According to HSE06 hybrid DFT, L12 FePd₃ (at 10 GPa) has an average volume per atom of 14 Å³ per atom. At the PET-MAD-S 1.6 (machine-learned potential) level, Zn₃Al (#65) shows an arithmetic mean of the Voigt and Reuss shear moduli of 22.58 GPa, a Hill-averaged Young's modulus of 61.43 GPa, a Poisson's ratio νH in the Hill approximation of 0.360, an isotropic aggregate VP of 4.063 km s⁻¹, a transverse acoustic velocity vT in polycrystalline form of 1.898 km s⁻¹ and a Debye characteristic temperature from elastic data of 259.2 K. According to DFT (PBEsol), AgCuSb (#216) has an enthalpy of formation of 0.2 eV/atom. According to SevenNet-l3i5 (machine-learned potential), In₄AlSb₄As (#44) has a lowest ω_opt(Γ) (< 0 if imaginary) of 29.17 1/cm.